DFT results

## Ni10TaCa [Pmmm, no. 47]
r²SCAN results
net magnetic moment μ: 0.30 μB per atom

## Ga4NiLu [Cmcm, no. 63]
r²SCAN results
absorption cross section per unit volume of a small sphere in water from 400 to 700 nm: 11 μm²/μm³
absorption cross section per unit volume of a small sphere in water from 700 to 1350 nm: 3.9 μm²/μm³

## IrBaSb2 [R-3m, no. 166]
r2SCAN+rVV10 results
(ρλ)_max (worst transport axis): 37.1 ×10⁻¹⁶ Ω m²

## IrLaSi2 [Cmcm, no. 63]
r²SCAN results
minimum Ir–Si interatomic distance: 2.37 Å
minimum La–Si interatomic distance: 3.22 Å

## InCu3Ba2Ge4 [P-4m2, no. 115]
r²SCAN results
average Ba Bader charge: 1.23 e
average Cu Bader charge: -0.18 e
average In Bader charge: 0.26 e
average Ge Bader charge: -0.54 e

## AgRuBa2N [P4/mmm, no. 123]
r2SCAN+rVV10 results
average Ba Bader charge: 1.21 e
average Ru Bader charge: -0.22 e
average Ag Bader charge: -0.85 e
average N Bader charge: -1.36 e

## C10H6Cd2Cl4CuN4O4 [C2/c, no. 15]
r2SCAN+rVV10 results
O 2p PDOS per atom integrated over occupied states: 4.7
occupied O 2p band center relative to the valence band maximum: -3.99 eV
N 2p PDOS per atom integrated over occupied states: 3.2
occupied N 2p band center relative to the valence band maximum: -5.30 eV
H 1s PDOS per atom integrated over occupied states: 0.6
occupied H 1s band center relative to the valence band maximum: -6.59 eV

## MgZr2 [C2/m]
r²SCAN results
enthalpy of formation: 0.01 eV per atom

## Y8C3OS3 [R-3m, no. 166]
r²SCAN results
yttrium 4d density of states at the Fermi energy per eV per yttrium atom: 0.53
carbon 2p density of states at the Fermi energy per eV per carbon atom: 0.079
oxygen 2p density of states at the Fermi energy per eV per oxygen atom: 0.014
sulfur 3p density of states at the Fermi energy per eV per sulfur atom: 0.046

## Ta4NiGa [I422]
r²SCAN results
volume per atom: 16.1 Å^3/atom

## Sc2MgRh4Zn [R-3m]
r²SCAN results
modulus of elasticity in shear: 66.8 GPa
E-modulus: 175 GPa
negative ratio of transverse to axial strain: 0.31
ρ: 8.09 g cm⁻³
K: 153 GPa
Ranganathan–Ostoja-Starzewski anisotropy index: 0.04

## Cr2Sc2O7 [C2/m, no. 12]
r2SCAN+U results
calculated direct band gap: 1.93 eV

## BaK6Br8 [Fm-3m, no. 225]
r2SCAN+rVV10 results
me* (DOS): 0.39 m0
conduction-band effective DOS at 300 K: 6.1e+18 cm^-3
splitting between the lowest and second-lowest conduction bands: 0.58 eV
hole effective mass: 6.7 m0
hole DOS effective mass: 11 m0
effective DOS Nv (T = 300 K): 9.2e+20 cm^-3

## GaRhNiLaAs [P4/nmm, no. 129]
r²SCAN results
bare conduction-electron plasma energy Ep: 4.22 eV
smallest principal Drude plasma energy ħω_p: 3.39 eV
lowest plasmon frequency: 14.06 eV
plasmonic quality factor −ε1/ε2 at 633 nm: 0.07
solar absorptance of an opaque sample: 44 %
daylight transmittance of a 10 nm film: 31 %

## NH8F5 [I41/a, no. 88]
r2SCAN+rVV10 results
N 2p PDOS per atom integrated over occupied states: 4.2
occupied N 2p band center relative to the valence band maximum: -4.09 eV
H 1s PDOS per atom integrated over occupied states: 0.3
occupied H 1s band center relative to the valence band maximum: -4.36 eV
F 2p PDOS per atom integrated over occupied states: 5.6
occupied F 2p band center relative to the valence band maximum: -1.10 eV

## PtLuAs [P63/mmc, no. 194]
r²SCAN results
main component Vzz of the EFG tensor at As: -8.33 ×10²¹ V/m²
As quadrupolar asymmetry parameter ηQ: 0.00
As NQCC (absolute value): 62.6 MHz
As NQR frequency ν_NQR (highest line): 31.3 MHz